Simulation summary

We ran r²SCAN on Ga2ScAl3N4P2 (Cm) ((001) plane strained biaxially by +1%) and found that its cell volume per atom is 14.6 Å³ per atom.
When Au3Cd4 (I4/mmm) is calculated with PET-OMat-S (machine-learned potential), the cell volume per atom is 20.2 Å³ per atom.